formula; functional; remark; result
P63/mmc Dy(10-10) on F-43m ZnSe(100); r2SCAN+rVV10; this method failed a lab check: work of separation; ideal work of separation 2.56 J/m²
P-4m2 AlGaAs2(112) [zincblende (110)] on Cmc21 Bi2SiO5(100); r2SCAN+rVV10; -; "shortest interfacial contact distance 1.83 Å; interface dipole Δ -0.152 eV"